Cd5 Mg1 S5 Se1 (#156) / r²SCAN / formation enthalpy: -0.94 eV/atom